First-principles data

When a P interstitial (P_i) in Nb4N5 (I4/m) is calculated with DFT (r2SCAN), the change of the cell's net moment with one P atom added is 0.00 μB. We ran DFT (r2SCAN) on a P interstitial (P_i) in MAX-phase GaZr2C and found that its change of the cell's net moment with one P atom added is 0.00 μB. We ran DFT (r2SCAN) on a P interstitial (P_i) in Ti7SiN8 (Fm-3m) and found that its change of the cell's net moment with one P atom added is 0.00 μB. We ran DFT (PBEsol) on a P interstitial (P_i) in Ni5B2 (C2/c) and found that its change of the cell's net moment with one P atom added is 0.00 μB. We ran DFT (r2SCAN) on interstitial P in Hf3ZnN (Cmcm) and found that its change of the cell's net moment with one P atom added is 0.00 μB.